First-principles data

amorphous InGaZnO4, O atom (bonded to 3 In, 1 Ga and 1 Zn; to 3 In and 1 Ga without the defect; 2.79 Å from the defect) at an O vacancy (charge 0; the missing O was bonded to 1 In and 3 Zn; nearest metals Zn at 1.6 Å, In at 1.7 Å, Zn at 1.8 Å, Zn at 2.8 Å and Zn at 3.3 Å) | HSE06 on r²SCAN geometries (remark: such values missed their lab check; a learned potential made the glass; includes a lasting rearrangement of the glass) | quadrupole coupling C_Q of ¹⁷O: -3.07 MHz
Al5Mo in R-3c, 0.2 at.% Al-rich | RPBE + transition-state theory with r²SCAN vibrations (remark: the same calculation in r2SCAN missed its lab check on diffusion in compounds; a lower path may exist) | Arrhenius activation energy at 300 °C of the net-transport (not tracer) diffusivity of Al (in the basal plane): 1.37 eV | log10 of the net-transport (not tracer) diffusivity of Al in cm²/s at 100 °C (in the basal plane): -19.8 | log10 of the net-transport (not tracer) diffusivity of Al in cm²/s at 300 °C (in the basal plane): -13.3 | log10 of the net-transport (not tracer) diffusivity of Al in cm²/s at 400 °C (in the basal plane): -11.5
Cu2O(100) with 5.6 bridging OH/nm² (model of native copper oxide), trimethoxy(propyl)silane adsorbed, 1.43 nm² surface unit cell, gas-phase pressure of 10 Pa | transition-state theory on r²SCAN+rVV10 (remark: not checked against measurements) | log10 of the equilibrium fractional coverage by the intact molecule, ignoring reactions (250 °C): -5.2
an adatom of Au on free-standing monolayer 1T-PtSe2 | HSE06 (remark: such sites, shapes and spins missed their lab check) | net spin moment (charge +1): 0.0 μB | distance from the Au atom to its nearest neighbour, Se (charge +1): 2.70 Å | height of the Au atom above the sheet's outer atomic plane (charge +1): 1.75 Å | Bader charge of the Au atom (charge +1): 0.22 e | net spin moment (charge 0): 1 μB | distance from the Au atom to its nearest neighbour, Se (charge 0): 2.74 Å
AuCu3-type YSn3, geometry optimized at the r²SCAN level | r²SCAN+SOC + Boltzmann transport with a constant mean free path (remark: not checked against measurements) | transverse orbital magnetoresistance Δρ/ρ (averaged over three axes, with field times mean free path at 100 T nm): 2.1 % | transverse orbital magnetoresistance Δρ/ρ (averaged over three axes, with field times mean free path at 1000 T nm): 49 % | longitudinal orbital magnetoresistance Δρ/ρ (averaged over three axes, with field times mean free path at 100 T nm): 1.5 % | longitudinal orbital magnetoresistance Δρ/ρ (averaged over three axes, with field times mean free path at 1000 T nm): 25 %
the reactant complex of the gas-phase oxidative addition RhCp + NH3 → RhH(NH2)Cp, triplet | r²SCAN-D4//ωB97X-D3(BJ) (remark: not checked against measurements) | enthalpy at 298 K relative to the separated reactants: -119.3 kJ/mol
Ni substituting for W at the Σ7 (321)[-111] symmetric tilt grain boundary in bcc W, one Ni per 0.38 nm² of grain boundary, 0 K tensile test along the boundary normal without Poisson contraction, 60-site bicrystal, smallest width 5.5 Å, boundary separation 13 Å, strain referenced to the pristine bicrystal length, tensile positive | r2SCAN (remark: not fully relaxed) | normal stress (at 10.5% strain): 21.9 GPa | normal stress (at 12% strain): 21.6 GPa
bilayer WSSe with the Se–Se interface (S–W–Se/Se–W–S) and AbA BcB stacking, bottom-up stacking notation, uppercase anions | HSE06 on r²SCAN+rVV10 geometries (remark: not checked against measurements) | splitting of the top two valence bands at K: 41 meV | mean electrostatic potential at the upper layer's atoms minus the lower's: -32.0 mV
free-standing (100) slab of antipolar orthorhombic (Pbca) Hf0.5Zr0.5O2 with 8 cation layers, indexed with a = 10.0 Å, b = 5.2 Å, c = 5.1 Å, alternating Hf/Zr layers, no adsorbates | HSE06 on r²SCAN+rVV10 geometries (remark: not checked against measurements; the k-mesh can miss a band edge) | ionisation energy (mean of both faces): 8.12 eV | electron affinity (mean of both faces): 2.90 eV | calculated band gap (counting any surface states): 5.22 eV
C2/m β-Ga2O3 with 2.78% Br-for-O substitution (1.6×10²¹ dopants per cm³), periodic array of neutral dopants, site beside 3 Ga (1 of them tetrahedral), at the undoped r2SCAN lattice, no spin-orbit coupling | r2SCAN (remark: not checked against measurements; forms that distort the whole host were lower) | shift of the valence band edge on doping (aligned at the host's cores): 0.090 eV | spectral weight kept by the valence band edge: 77 % | share of the valence band edge on Br: 12 % | shift of the conduction band edge on doping (aligned at the host's cores): -0.007 eV | spectral weight kept by the conduction band edge: 96 % | share of the conduction band edge on Br: 1.2 %
wurtzite AlN:Si with 18.8% cation-site substitution and 6.25% of cation sites vacant for charge compensation, single-domain, fully relaxed Al36Si9N48 supercell, one special quasi-random structure | r²SCAN+rVV10 | clamped-ion piezoelectric constant e33: -0.43 C/m² | internal-strain part of the piezoelectric constant e33: 1.94 C/m² | clamped-ion elastic constant C33: 495 GPa
clean ruthenium (0001) surface, reaction Ru(tmm)(CO)3 → C7H5O3Ru* + H* (by C-H scission; Ru(tmm)(CO)3 = tricarbonyl(trimethylenemethane)ruthenium) at a full inhibitor layer of ethanethiol (bound by EtSH → C2H5S* + ½ H2; 6.3 per nm²), 1.57 nm² surface unit cell, gas-phase pressure of 10 Pa | transition-state theory on optB88-vdW//r²SCAN+rVV10 (remark: not checked against measurements; a higher saddle may lie on the way; the inhibitors move aside, over an unknown barrier; with estimated vibrations) | Arrhenius activation energy of the reaction from the adsorbed state (250 °C): 2.94 eV | log10 of the rate constant of the reaction from the adsorbed state in s⁻¹ (250 °C): -15.9 | log10 of the reverse rate constant in s⁻¹ (250 °C): 6.2 | log10 of the reaction probability per collision (250 °C): -30.2